DFT results

| compound | system | method | remark | result |
|---|---|---|---|---|
| SiClI2 on the Ru/Si-terminated CsCl-type RuSi(110) surface | - | rev-vdW-DF2 | - | minimum bond length from adsorbed-species silicon to surface ruthenium 2.32 Å; minimum bond length from adsorbed-species iodine to surface ruthenium 2.80 Å; adsorbate Cl–Si bond length 2.08 Å; longest Si–I bond in the adsorbed species 2.75 Å |
| SiOH(ads) on Ru(10-11) | - | rev-vdW-DF2 | - | minimum bond length from adsorbed-species silicon to surface ruthenium 2.43 Å; adsorbate O–H bond length 0.97 Å; adsorbate O–Si bond length 1.65 Å |
| SiH2 on clean RuAl(110) | molecularly adsorbed at 1.00 per nm² | RPBE | at best metastable, as a reacted form is lower in r2SCAN+rVV10 | min. d(Si–Ru), adsorbate Si to surface Ru 2.42 Å |